Calculated properties

DFT-PBE predicts that Li_Pd (11-fold site) in Pd6GeSi2 [No. 157] (1 in 18) has a density of states within about 0.4 eV of the Fermi level of 0.183 states/eV per atom.

MACE-MPA-0 (machine-learned potential) predicts that PdNiGeSi [No. 25] has a shear modulus (Hill average) of 40.07 GPa, a Young's modulus (Hill average) of 108.1 GPa, an elastic constant C11 of 133.8 GPa, an elastic constant C12 of 109.6 GPa, an elastic constant C13 of 87.28 GPa and an elastic constant C33 of 260.5 GPa.

DFT-PBEsol predicts that a sheet of HfZr2TaS8 has a work function of 5.34 eV.

SevenNet-l3i5 (machine-learned potential) predicts that the eta-AuSn4 (110) surface [No. 68] (11.6 Å film) has a surface energy of 0.23 J/m2.

LAK predicts that LiAg intermetallic [No. 123] (remark: doubtful: the cell and its end members may not have kept one structure) has an energy of mixing from Li and Ag in the Fm-3m structure of -109.9 meV/atom.

DFT-PBEsol gives a (11-20) slab of lanthanum silver fluoride LaAgF4 [No. 166] (8.3 Å film) an ionization energy of 5.40 eV.

DFT (r2SCAN) gives the ordered Si0.5Ge0.5 (11-20) surface [No. 164] (9.9 Å film, hydrogen-capped) an ionization energy of 4.74 eV.

WC gives the alpha-cristobalite-like CO2 (001) surface [No. 92] (9.9 Å film) an electron affinity of 3.60 eV.